Simulation summary

CsCl-type InRh | MACE-MPA-0 (machine-learned potential) | longitudinal speed of sound in a polycrystal: 4.385 km/s | transverse speed of sound in a polycrystal: 2.096 km/s | elastic Debye temperature: 273.0 K
CoPt2NiSi4 in Pm | revPBE (remark: doubtful: it includes the strain energy of another functional's geometry) | energy of formation: -0.57 eV per atom